Calculated properties

At the PBEsol level, the step along [011] on the (100) surface of Ir (Fm-3m) (unreconstructed, one layer high, from the vicinal (7 -1 1) surface with terraces 9.5 Å wide) shows a relaxation-induced lowering of the step energy E_step per repeat unit along the edge of 94 meV, a number of extra broken bonds per step period relative to the terraces (3.25 Å cutoff) of 1, a translational period parallel to the ledge of 2.71 Å and a step height of 1.92 Å.
According to PBEsol, the step along [-111] on the (211) surface of Mo (Im-3m) (unreconstructed, one layer high, from the vicinal (312) surface with terraces 6.6 Å wide) has a relaxation-induced lowering of the step energy E_step per repeat unit along the edge of -66 meV, a number of extra broken bonds per step period relative to the terraces (3.25 Å cutoff) of 0.0, a translational period parallel to the ledge of 2.71 Å and a step height of 1.28 Å.
According to PBEsol, the close-packed A-step edge (square microfacet) on the (111) face of Al (#225) (no reconstruction, monolayer-high, from the (557) vicinal surface with 13.9 Å wide terraces) has a relaxation-induced lowering of the step energy E_step per repeat unit along the edge of 34 meV, a number of extra broken bonds per step period relative to the terraces (3.41 Å cutoff) of 2, a translational period parallel to the ledge of 2.84 Å and a step height of 2.32 Å.
According to PBEsol, the step running along the [001] direction on the (110) facet of molybdenum silicide (MoSi2) (C11b structure, unreconstructed, one layer high, from the vicinal (310) surface with terraces 4.5 Å wide) has a relaxation-induced lowering of the step energy E_step per repeat unit along the edge of 132 meV, a number of extra broken bonds per step period relative to the terraces (3.13 Å cutoff) of 6, a translational period parallel to the ledge of 7.82 Å and a step height of 2.26 Å.
At the PBEsol level, the step along [0001] on the (10-10) surface of Ru (P63/mmc) (unreconstructed, terrace ending in a close pair of planes, one layer high, from the vicinal (2-1-10) surface with terraces 4.0 Å wide, second lowest-energy edge termination in PBEsol, whose least coordinated atom is Ru with 5 neighbours) shows a relaxation-induced lowering of the step energy E_step per repeat unit along the edge of 352 meV, a number of extra broken bonds per step period relative to the terraces (3.15 Å cutoff) of 5, a translational period parallel to the ledge of 4.24 Å and a step height of 2.33 Å.
According to PBEsol, the B step (close-packed, with a triangular microfacet) on the N-ended (111) surface of TiN (Fm-3m) (unreconstructed, one layer high, from the vicinal (332) surface with terraces 13.8 Å wide, second lowest-energy edge termination in PBEsol at midway chemical potentials, whose least coordinated atom is N with 2 neighbours, with 0.33 more N atoms per period than the crystal and its terraces would have) (remark: may include a rearrangement that the flat terrace's cell can't make) has a relaxation-induced lowering of the step energy E_step per repeat unit along the edge of 206 meV.
According to PBEsol, the ledge along [010] on the (100) surface terminated by the Al layer of RuAl intermetallic (#221) (unreconstructed single-layer step, vicinal (401) surface, terrace width 11.9 Å, most stable edge termination in PBEsol at mid-range chemical potentials, lowest-coordinated atom 6-fold Al, excess of 0.5 Al atoms per period relative to bulk plus terraces) has a relaxation-induced lowering of the step energy E_step per repeat unit along the edge of -107 meV, a number of extra broken bonds per step period relative to the terraces (3.09 Å cutoff) of 6, a translational period parallel to the ledge of 2.98 Å and a step height of 2.98 Å.
At the PBEsol level, the open step along [11-2] on the (111) surface of CoSi2 (fluorite structure, unreconstructed, terrace ending in a whole Si-Co-Si layer, one layer high, from the vicinal (153) surface with terraces 5.6 Å wide, lowest-energy edge termination in PBEsol at midway chemical potentials, whose least coordinated atom is Si with 5 neighbours, with 1 more Si atom per period than the crystal and its terraces would have) shows a relaxation-induced lowering of the step energy E_step per repeat unit along the edge of 132 meV, a number of extra broken bonds per step period relative to the terraces (2.76 Å cutoff) of 4, a translational period parallel to the ledge of 6.51 Å and a step height of 3.07 Å.
At the PBEsol level, the step running along the [011] direction on the (100) facet of Cu (#225) (no reconstruction, monolayer-high, from the (7 -1 1) vicinal surface with 8.8 Å wide terraces) shows a relaxation-induced lowering of the step energy E_step per repeat unit along the edge of 35 meV, a number of extra broken bonds per step period relative to the terraces (3.03 Å cutoff) of 1, a translational period parallel to the ledge of 2.52 Å and a step height of 1.78 Å.
At the PBEsol level, the A step (close-packed, with a square microfacet) on the (111) surface of Rh (Fm-3m) (unreconstructed, one layer high, from the vicinal (112) surface with terraces 6.2 Å wide) shows a relaxation-induced lowering of the step energy E_step per repeat unit along the edge of 69 meV, a number of extra broken bonds per step period relative to the terraces (3.20 Å cutoff) of 2, a translational period parallel to the ledge of 2.67 Å and a step height of 2.18 Å.
At the PBEsol level, the step running along the [001] direction on the (110) facet of NiAl intermetallic (#221) (unreconstructed single-layer step, vicinal (320) surface, terrace width 10.1 Å, most stable edge termination in PBEsol at mid-range chemical potentials, lowest-coordinated atom 8-fold Al, excess of 0.5 Al atoms per period relative to bulk plus terraces) shows a relaxation-induced lowering of the step energy E_step per repeat unit along the edge of 61 meV, a number of extra broken bonds per step period relative to the terraces (2.98 Å cutoff) of 2, a translational period parallel to the ledge of 2.86 Å and a step height of 2.02 Å.
According to PBEsol, the step running along the [001] direction on the (110) facet of Ta (#229) (no reconstruction, monolayer-high, from the (320) vicinal surface with 11.6 Å wide terraces) has a relaxation-induced lowering of the step energy E_step per repeat unit along the edge of 256 meV, a number of extra broken bonds per step period relative to the terraces (3.41 Å cutoff) of 2, a translational period parallel to the ledge of 3.28 Å and a step height of 2.32 Å.
At the PBEsol level, the densely packed step exposing a triangular microfacet (step B) on the (111) facet of nickel silicide (NiSi2) (fluorite structure, unreconstructed, terrace ending in a whole Si-Ni-Si layer, one layer high, from the vicinal (331) surface with terraces 7.7 Å wide, third lowest-energy edge termination in PBEsol at midway chemical potentials, whose least coordinated atom is Si with 4 neighbours, with 1 more Si atom per period than the crystal and its terraces would have) shows a relaxation-induced lowering of the step energy E_step per repeat unit along the edge of 260 meV, a number of extra broken bonds per step period relative to the terraces (2.80 Å cutoff) of 3.33, a translational period parallel to the ledge of 3.81 Å and a step height of 3.11 Å.
At the PBEsol level, the step along [1-10] on the (110) surface of Ag (Fm-3m) (unreconstructed, one layer high, from the vicinal (7 7 -1) surface with terraces 14.2 Å wide) shows a relaxation-induced lowering of the step energy E_step per repeat unit along the edge of 11 meV, a number of extra broken bonds per step period relative to the terraces (3.44 Å cutoff) of 0.0, a translational period parallel to the ledge of 2.87 Å and a step height of 1.43 Å.
According to PBEsol, the step running along the [1-11] direction on the (110) facet of W (#229) (no reconstruction, monolayer-high, from the (5 4 -1) vicinal surface with 11.6 Å wide terraces) has a relaxation-induced lowering of the step energy E_step per repeat unit along the edge of 213 meV, a number of extra broken bonds per step period relative to the terraces (3.28 Å cutoff) of 2, a translational period parallel to the ledge of 2.73 Å and a step height of 2.23 Å.
According to PBEsol, the step running along the [1-10] direction on the (110) facet of tungsten silicide (WSi2) (C11b structure, unreconstructed, one layer high, from the vicinal (3 3 -2) surface with terraces 11.7 Å wide, third lowest-energy edge termination in PBEsol at midway chemical potentials, whose least coordinated atom is W with 5 neighbours, with 1 fewer Si atom per period than the crystal and its terraces would have) has a relaxation-induced lowering of the step energy E_step per repeat unit along the edge of 280 meV, a number of extra broken bonds per step period relative to the terraces (3.13 Å cutoff) of 4, a translational period parallel to the ledge of 4.53 Å and a step height of 2.27 Å.